DFT results

| compound | system | functional | remark | result |
|---|---|---|---|---|
| bilayer of α-In2Se3 (fourfold side up) on α-In2Se3 (fourfold side down) midway between AbBcA BaCcB and AbBcA CbAaC stacking | stacking sequence read from the bottom up, capital letters denote anions | optB86b-vdW | not checked against measurements; a layer's own planes slip at some shifts, so it may keep its form only by symmetry; sensitive to the choice of valence shells | total energy relative to the AbBcA BaCcB stacking 24.03 meV per unit cell; interlayer distance between facing atomic planes 3.080 Å |
| cleavage of the Si-N bond in Si(NH$_2$)$_2$(OH)-NHSiH$_3$ (Si3N4 cluster model) by aqueous HF in the presence of acetic acid | associative mechanism, 3 additional explicit waters, preformed etchant complex at 1 mol/L | LC-ωPBE-D3(BJ)/SMD//B3LYP-D4 | this method missed its lab check; in ωB97M-V/SMD it lies below a neighboring minimum, so is no barrier from that side | relative Gibbs energy of TS2 (hydrogen transfer, 25 °C, separated reactants as zero) -51.2 kJ/mol |